PET-MAD-S 1.6 (machine-learned potential) predicts that Cd₂ZnSSe₂ (Cmc2₁) has an energy of formation of -0.8 eV/atom.

r²SCAN gives La6P2SbAs3 (Cm) (on the lattice of Y6P2SbAs3) a density of states within about 0.4 eV of the Fermi level of 0.185 states/eV per atom.